| compound | space group | theory | result |
|---|---|---|---|
| HO6U2 | C2/m | r2SCAN+U | net magnetic moment μ 0.00 μB per atom |
| Fe2Mn3Ni20Sc5 | C2 | DFT-r2SCAN | volume per atom 12.6 Å³/atom |
| Bi2CaIn2 | P63/mmc | PBEsol, harmonic | PBEsol frequency of the lowest zone-center optical mode (imaginary given as negative) 21 1/cm; highest Γ-point phonon frequency without LO-TO splitting (PBEsol) 177 1/cm; PBEsol frequency of the softest cell-doubling mode (negative values denote imaginary modes) -10 1/cm; largest imaginary phonon frequency from PBEsol (shown as negative, 0 if none) -10 1/cm; maximum phonon frequency (PBEsol) 177 1/cm |
| B2Ir3Sc | P6/mmm | DFT-PBE | ρ_calc 13.64 g/cm³; signed distance to the hull of all other phases (positive above) 3 meV per atom; cohesive energy 7.05 eV atom⁻¹; density of states at the Fermi level 0.17 per eV per atom |